Calculated properties

PBEsol on rescaled r2SCAN geometries predicts that cleavage through a sheet of Co on Mo sites in the (001) plane of MoSi2 in I4/mmm (C11b structure, 2.44 Co per nm² or 1 per 4 primitive cells of the plane, neutral cell, cut between atomic planes 1.33 Å apart, with Si outermost on both sides) (remark: not checked against measurements) has a change in relaxed work of separation per Co atom (bulk-to-surface segregation energy, negative if embrittling) of -1.70 eV, a relative change in relaxed work of separation with respect to the pure crystal of -12.7 % and a relaxed W<sub>sep</sub> (total for the two surfaces) of 4.61 J/m^2.